Compound; Space group; Case; Theory; Result
Ti6CoCu; I4/mmm, No. 139; -; N12; near-Fermi-level density of states (DOS, window half-width ≈ 0.2 eV) 1.108 states/eV per atom
(0 0 1) TiVN surface; P21/c, No. 14; 8.6 Å thick film; r²SCAN; WF 3.2 eV
Ta7Mo; P-1, No. 2; vanadium incorporated on the tantalum sublattice (next to 4 Mo and 4 Ta), substituted fraction x = 1/28; r²SCAN; energy of substitution 0.4 eV
Pt4PdS8; R-3m, No. 166; neutral vacancy on the platinum sublattice (site 2 of 2), 26-atom supercell, elemental reference states; PET-OMAD-S (machine-learned potential); formation energy E_f 1.0 eV